{"formula": "Co₃Ni", "sg": "P-6m2", "case": "-0.5% isotropic strain within the (0001) plane", "xc": "GGA-PBEsol", "calculated energy band gap [eV]": 0.0}
{"formula": "CdZn₅Te₆", "sg": "P3m1", "xc": "HSE", "calculated energy band gap [eV]": 1.9}
{"formula": "In3Ga3AsN5", "sg": "Pm", "xc": "r2SCAN+D3(BJ)", "calculated energy band gap [eV]": 0.6}
{"formula": "VNb2WSi4", "sg": "Pmmm", "case": "at 12 GPa", "xc": "vdW-DF-cx", "calculated energy band gap [eV]": 0.0}
{"formula": "CsCuF6", "sg": "R-3", "xc": "DD-RSH-CAM", "remark": "doubtful: the cell may not be fully relaxed", "calculated energy band gap [eV]": 6.1}
{"formula": "YLu2Sc3Pd6", "sg": "Immm", "case": "+1% uniaxial strain along [001]", "xc": "GGA-PBEsol", "calculated energy band gap [eV]": 0.0}
{"formula": "Ti2SnN", "sg": "P63/mmc", "case": "-2% biaxial strain in the (0001) plane", "xc": "N12", "calculated energy band gap [eV]": 0.0}
{"formula": "YPt₅", "sg": "Cm", "case": "lattice fixed to that of PuPt₅", "xc": "rVV10", "calculated energy band gap [eV]": 0.0}
{"formula": "RhLiZnGa", "sg": "Pm", "xc": "HSE", "calculated energy band gap [eV]": 0.0}
{"formula": "ZnZr₄In₅", "sg": "P4/mmm", "xc": "LDA", "calculated energy band gap [eV]": 0.0}
{"formula": "AlGaS2", "sg": "Cm", "xc": "vdW-DF2", "calculated energy band gap [eV]": 1.9}
{"formula": "Co₉Cu₅", "sg": "Amm2", "case": "+3.6% (001) biaxial strain, out-of-plane dimension fixed", "xc": "GGA-PBEsol", "calculated energy band gap [eV]": 0.0}
{"formula": "Y₃Au₂Cu₃", "sg": "P-62m", "xc": "SG4", "calculated energy band gap [eV]": 0.0}
{"formula": "In7GaSe4S4", "sg": "P3m1", "case": "at 1 GPa", "xc": "evGW0@PBEsol", "calculated energy band gap [eV]": 1.3}
{"formula": "MnNi₅Ga₆", "sg": "Immm", "case": "+2% isotropic strain within the (001) plane", "xc": "HSE", "remark": "not the ground state; doubtful: it relaxed to a cell whose proportions differ from the given one's by over 8%", "calculated energy band gap [eV]": 0.0}
{"formula": "Hg₃SnS₄", "sg": "Pm-3m", "case": "lattice fixed to that of Pb₃SnS₄", "xc": "TASK", "calculated energy band gap [eV]": 0.0}
{"formula": "PbP2O6F2", "sg": "P-3", "xc": "PBEsol+D3", "calculated energy band gap [eV]": 2.7}
{"formula": "monoclinic Pt₃Si", "case": "-3% isotropic strain within the (100) plane", "xc": "HSE", "calculated energy band gap [eV]": 0.0}
{"formula": "HNiSe₂", "sg": "Pmn2₁", "xc": "PBEsol+DMFT", "calculated energy band gap [eV]": 0.0}
{"formula": "GaB₅P₆", "sg": "P3m1", "case": "+3% isotropic strain within the (10-10) plane", "xc": "HSE", "calculated energy band gap [eV]": 0.0}
{"formula": "BaIrRh₂In₄", "sg": "R-3m", "xc": "HSE", "calculated energy band gap [eV]": 0.0}
{"formula": "R-Nb₂O₅", "xc": "HSE", "calculated energy band gap [eV]": 3.9, "observed": "Nb2O5 (amorphous): band gap = 3.4 eV"}
{"formula": "BaSr₅Au₄Zn₄As₈", "sg": "C2/m", "case": "at a pressure of 2 GPa", "xc": "HSE", "calculated energy band gap [eV]": 0.0}
{"formula": "Zr₄N₄AtI₃", "sg": "Fmm2", "xc": "HSE06+D3(BJ)", "calculated energy band gap [eV]": 2.0}
{"formula": "MgNiC₂O₆", "sg": "R-3", "xc": "LDA", "calculated energy band gap [eV]": 1.3}
{"formula": "CsKTi2O12I2", "sg": "C2", "case": "+0.8% biaxial strain in the (001) plane", "xc": "HSE", "calculated energy band gap [eV]": 3.8}
{"formula": "Ag2CuPO4", "sg": "P1", "case": "-1.6% uniaxial strain along [001]", "xc": "ωB97X", "calculated energy band gap [eV]": 6.7}
{"formula": "C₃H₃N₇S₃", "sg": "P-1", "case": "at a pressure of 3 GPa", "xc": "r2SCAN+rVV10", "calculated energy band gap [eV]": 0.5}
{"formula": "Rb₂WBr₂I₄", "sg": "I4/mmm", "xc": "WC", "remark": "doubtful: a missing or small moment may come from starting with too little spin, or none", "calculated energy band gap [eV]": 0.0}
{"formula": "C₁₀H₁₀Cl₄N₂Pt", "sg": "C2/m", "xc": "TASK", "calculated energy band gap [eV]": 1.1}
{"formula": "LaCu₂BiO₂Te₂", "sg": "Cmm2", "xc": "HSE", "calculated energy band gap [eV]": 1.2}
{"formula": "HfTi2S6", "sg": "C2/m", "xc": "HSE", "calculated energy band gap [eV]": 0.9}